First-principles data

thermal Rh ALD on Rh(111) using a CpRh(CO)2/O2/CH3OH pulse sequence, doses: 10 Pa for 2 s then 100 Pa for 10 s then 100 Pa for 10 s, with 5 s purges
functional: a mean-field microkinetic model on RPBE//rev-vdW-DF2 (worse than guessing on published processes)
remark: this model missed its lab check; depends on steps whose barriers are unknown; the model has no sink for the precursor's carbon, so any that stays limits growth; self-limited growth, with solid C favoured
net number of Rh atoms deposited per unit area per cycle at 200 °C: 1.3 atoms/nm²